Computed values

diamond cubic Si [Fd-3m], Zn on Si's site next to Zn on Si's site, charge -1, spin 1/2, about C2h symmetry, nucleus: Si with 4 Si at 2.34 to 2.36 Å, 2.34 Å from the atom with the most spin, mean of 4 alike by r2SCAN on HSE06 geometries (remark: probably depends on the cell's size) → ∫(ρ↑ − ρ↓) dV over the atom's Voronoi cell 0.014 electrons